Simulation summary

Ta2NbGe3C6 (P3m1) by r2SCAN => C33 370.3 GPa, C44 46.04 GPa, Poisson's ratio (Voigt–Reuss–Hill average) 0.307, longitudinal acoustic velocity (polycrystalline average) 6.232 km/s, S-wave velocity of the polycrystalline material 3.291 km/s, θD from the mean sound velocity 464.1 K
KTaO2 (P6_3/mmc, No. 194) by r2SCAN => C33 309.9 GPa, C44 77.36 GPa, Poisson's ratio (Voigt–Reuss–Hill average) 0.237, longitudinal acoustic velocity (polycrystalline average) 6.021 km/s, S-wave velocity of the polycrystalline material 3.535 km/s, θD from the mean sound velocity 501.4 K
V4AuAlB2 (P-6m2, No. 187) by PBEsol => C33 314.2 GPa, C44 104.5 GPa, Poisson's ratio (Voigt–Reuss–Hill average) 0.269, longitudinal acoustic velocity (polycrystalline average) 6.391 km/s, S-wave velocity of the polycrystalline material 3.591 km/s, θD from the mean sound velocity 513.6 K
CsGaCdCl6 (P312, No. 149) by r2SCAN => C33 23.33 GPa, C44 6.54 GPa, Poisson's ratio (Voigt–Reuss–Hill average) 0.343, longitudinal acoustic velocity (polycrystalline average) 3.056 km/s, S-wave velocity of the polycrystalline material 1.495 km/s, θD from the mean sound velocity 157.4 K
La2Au6Si (P-3m1, No. 164) by PBEsol => C33 155.9 GPa, C44 31.64 GPa, Poisson's ratio (Voigt–Reuss–Hill average) 0.414, longitudinal acoustic velocity (polycrystalline average) 3.234 km/s, S-wave velocity of the polycrystalline material 1.240 km/s, θD from the mean sound velocity 152.9 K
W3Si2 (P4/mbm, No. 127), on the lattice of Nb3Si2 by PBEsol => C33 194.7 GPa, C44 110.1 GPa, Poisson's ratio (Voigt–Reuss–Hill average) 0.343, longitudinal acoustic velocity (polycrystalline average) 4.372 km/s, S-wave velocity of the polycrystalline material 2.137 km/s, θD from the mean sound velocity 285.9 K
Nb4W2AgCu (R-3m, No. 166) by PBEsol => C33 294.8 GPa, C44 36.86 GPa, Poisson's ratio (Voigt–Reuss–Hill average) 0.403, longitudinal acoustic velocity (polycrystalline average) 4.790 km/s, S-wave velocity of the polycrystalline material 1.933 km/s, θD from the mean sound velocity 256.6 K
CuTi4Al5 (P4/mmm) by r2SCAN => C33 173.1 GPa, C44 123.3 GPa, Poisson's ratio (Voigt–Reuss–Hill average) 0.240, longitudinal acoustic velocity (polycrystalline average) 7.351 km/s, S-wave velocity of the polycrystalline material 4.300 km/s, θD from the mean sound velocity 570.3 K
Cs2MnBr4 (I4/mmm, No. 139) by r2SCAN (remark: not the ground state) => C33 32.73 GPa, C44 3.48 GPa, largest local spin magnetic moment μ_spin 4.637 μB, Poisson's ratio (Voigt–Reuss–Hill average) 0.322, longitudinal acoustic velocity (polycrystalline average) 2.573 km/s, S-wave velocity of the polycrystalline material 1.319 km/s
Sc5Sb4S (I4/mmm, No. 139) by PBEsol => C33 182.0 GPa, C44 27.65 GPa, Poisson's ratio (Voigt–Reuss–Hill average) 0.267, longitudinal acoustic velocity (polycrystalline average) 4.932 km/s, S-wave velocity of the polycrystalline material 2.780 km/s, θD from the mean sound velocity 323.6 K
SiSb4Te7 (P-3m1) by r2SCAN+rVV10 => C33 35.79 GPa, C44 22.25 GPa, Poisson's ratio (Voigt–Reuss–Hill average) 0.218
SiSb4Se7 (P-3m1, No. 164) by r2SCAN+rVV10 => C33 42.91 GPa, C44 22.15 GPa, Poisson's ratio (Voigt–Reuss–Hill average) 0.233
TiW2Al2 (P4/mbm, No. 127) by r2SCAN => C33 324.1 GPa, C44 144.3 GPa, Poisson's ratio (Voigt–Reuss–Hill average) 0.238, longitudinal acoustic velocity (polycrystalline average) 5.931 km/s, S-wave velocity of the polycrystalline material 3.478 km/s, θD from the mean sound velocity 461.6 K
HfAuGa (P-62m, No. 189), on the lattice of HfRhGa by PBEsol => C33 206.0 GPa, C44 90.44 GPa, Poisson's ratio (Voigt–Reuss–Hill average) 0.380, longitudinal acoustic velocity (polycrystalline average) 4.328 km/s, S-wave velocity of the polycrystalline material 1.906 km/s, θD from the mean sound velocity 252.9 K
GeS2 (P4_2/nmc, No. 137) by LDA => C33 36.05 GPa, C44 14.98 GPa, Poisson's ratio (Voigt–Reuss–Hill average) 0.279
Ba3W2O9 (R-3m, No. 166) by PBEsol => C33 168.6 GPa, C44 52.29 GPa, Poisson's ratio (Voigt–Reuss–Hill average) 0.268, longitudinal acoustic velocity (polycrystalline average) 4.967 km/s, S-wave velocity of the polycrystalline material 2.795 km/s, θD from the mean sound velocity 385.1 K